Computed values

TaAs in I41md, +1.6% biaxial strain in the (001) plane by DFT (r2SCAN) -> lowest zone-center optical phonon frequency (negative if imaginary) 120.2 cm-1
In2GaAlSb4 in P3m1, +2.4% biaxial strain in the (0001) plane by DFT (r2SCAN) (remark: without LO-TO splitting) -> ω_max(Γ) 306 cm-1
Li2CuO2 in C2/c, -0.5% uniaxial strain along [100] by DFT-LDA -> strain energy Es 0.154 meV per atom
Rb2SeCl3I3 in R3m, at 6 GPa by hybrid DFT (HSE06) -> calculated smallest direct gap 1.586 eV